Calculated properties

According to r²SCAN+U, Pu$_{2}$NaF$_{9}$ [No. 9] has an average volume per atom of 13.8 Å^3/atom.
According to r²SCAN+rVV10, Ba2Ag4SnSb3 [P-4m2] has a mass density of 7.42 g cm⁻³.
According to r2SCAN, FeRh3Ga2 [P4/mmm] has a CIE L* of 77, a CIELAB red-green coordinate a* of -2, a CIE b* of -4 and a CIE 1976 a,b chroma of 4.
At the r²SCAN+rVV10 level, La3PSe2 [Immm] shows a maximum ρλ over the transport axes of 21.1 ×10⁻¹⁶ Ω m².